Formula, Theory, κ_Eck at 100 °C for the highest-lying TS, κ_Eck at 200 °C for the highest-lying TS, κ_Eck at 300 °C for the highest-lying TS, κ_Eck at 400 °C for the highest-lying TS
protonolysis reaction Ta(OH)2Cl3(g) + H2O(g) → Ta(OH)3Cl2(g) + HCl(g), ωB97M-V//ωB97X-D3(BJ), 1.1, 1.1, 1.1, 1